Computed values

With HSE06 + transition-state theory with a kT/h prefactor, we obtain for an intact Ga–O bond close to the Al₂O₃/GaN(0001) interface (0.1 Å into the amorphous Al2O3 from interface 1, the Ga face, (0001), of GaN against Al2O3, total charge 0, reaction: among the atoms of Ga-O + HF, a step that breaks Ga-O, Al-F, O-H and Al-F and forms Ga-F, O-H, O-Al and O-Al) (remark: one path at one site in one model; a more direct path may be much lower; not checked against measurements) a log₁₀ of the forward reaction rate (s⁻¹) including zero-point energy at 125 °C of -11.8, a log₁₀ of the forward reaction rate (s⁻¹) including zero-point energy at 400 °C of -1.5, a log10(k_rev/s⁻¹) with zero-point energy correction at 125 °C of 4.0 and a log10(k_rev/s⁻¹) with zero-point energy correction at 400 °C of 7.9.
With r2SCAN + transition-state theory with a kT/h prefactor, we obtain for a dangling bond on a Ge atom bound to three Si atoms in the vicinity of the unstrained Si₀.₇₅Ge₀.₂₅(001)–SiO₂ interface (0.5 Å into the Si0.75Ge0.25 from interface 2, total charge 0, reaction: Ge• + HF → Ge-F + H) (remark: one path at one site in one model; the released atom ends up bonded, not free; not checked against measurements) a log₁₀ of the forward reaction rate (s⁻¹) including zero-point energy at 125 °C of -1.4 and a log₁₀ of the forward reaction rate (s⁻¹) including zero-point energy at 400 °C of 4.7.
Calculations on an O vacancy near the nitrided SiO₂/4H-SiC interface (polar faces) (0.4 Å into the amorphous SiO2 from interface 1, the Si face, (0001), of 4H-SiC against nitrided SiO2, total charge 0, reaction: Si-Si + HCl → Si-Cl + H-Si) with r2SCAN+rVV10 + transition-state theory with a kT/h prefactor (remark: one path at one site in one model; may include a change elsewhere in the stack; not checked against measurements) yield a log₁₀ of the forward reaction rate (s⁻¹) including zero-point energy at 125 °C of 5.1, a log₁₀ of the forward reaction rate (s⁻¹) including zero-point energy at 400 °C of 8.5, a log10(k_rev/s⁻¹) with zero-point energy correction at 125 °C of -7.9 and a log10(k_rev/s⁻¹) with zero-point energy correction at 400 °C of 0.8.
Calculations on a Si dangling bond (backed by three Si, a centre of the Pb family) near the interface of SiO₂ on Si(001) (0.9 Å into the Si from interface 1, total charge 0, reaction: Si• + H2 → Si-H + H) with r2SCAN+rVV10 + transition-state theory with a kT/h prefactor (remark: one path at one site in one model; the released atom ends up bonded, not free; the same calculation in HSE06 missed its lab check) yield a log₁₀ of the forward reaction rate (s⁻¹) including zero-point energy at 125 °C of 8.1 and a log₁₀ of the forward reaction rate (s⁻¹) including zero-point energy at 400 °C of 10.3.
Calculations on nitrogen vacancy near the interface of (11̄00)-oriented GaN with SiO₂ (6.2 Å into the GaN from interface 1, total charge +2, reaction: H in the N vacancy → the vacancy + H on a nearby anion) with HSE06 + transition-state theory with a kT/h prefactor (remark: one path at one site in one model; a higher saddle may be missing; not checked against measurements) yield a log₁₀ of the forward reaction rate (s⁻¹) including zero-point energy at 125 °C of -15.5, a log₁₀ of the forward reaction rate (s⁻¹) including zero-point energy at 400 °C of -3.7, a log10(k_rev/s⁻¹) with zero-point energy correction at 125 °C of 1.2 and a log10(k_rev/s⁻¹) with zero-point energy correction at 400 °C of 6.2.
Calculations on Si DB with Si_2O backbonding near the HfSiO₄/Si(001) interface (0.7 Å into the Si from interface 1, the upper (001) face of Si against HfSiO4, total charge 0, reaction: Si-H → H in one of that atom's back bonds) with HSE06 + transition-state theory with a kT/h prefactor (remark: one path at one site in one model; this method missed its lab check) yield a log₁₀ of the forward reaction rate (s⁻¹) including zero-point energy at 125 °C of -12.5 and a log₁₀ of the forward reaction rate (s⁻¹) including zero-point energy at 400 °C of -1.9.
With HISS + transition-state theory with a kT/h prefactor, we obtain for a Si dangling bond (backed by two Si and one Ge, a centre of the Pb family) near the interface of SiO₂ on Si₀.₅Ge₀.₅(001) pseudomorphic to Si (0.9 Å into the Si0.5Ge0.5 from interface 1, total charge 0, reaction: Si• + HCl → Si-Cl + H) (remark: one path at one site in one model; a route with other bond changes is lower; the released atom ends up bonded, not free; not checked against measurements) a log₁₀ of the forward reaction rate (s⁻¹) including zero-point energy at 125 °C of 5.3 and a log₁₀ of the forward reaction rate (s⁻¹) including zero-point energy at 400 °C of 8.7.
Calculations on a regular O atom near the interface of amorphous Al2O3 on SnO(001) (6.0 Å into the amorphous Al2O3 from interface 1, total charge +1, reaction: O-H → H on another O, sought towards the channel's middle) with HSE06+D3(BJ) + transition-state theory with a kT/h prefactor (remark: one path at one site in one model; not checked against measurements) yield a log₁₀ of the forward reaction rate (s⁻¹) including zero-point energy at 125 °C of 6.6 and a log₁₀ of the forward reaction rate (s⁻¹) including zero-point energy at 400 °C of 9.4.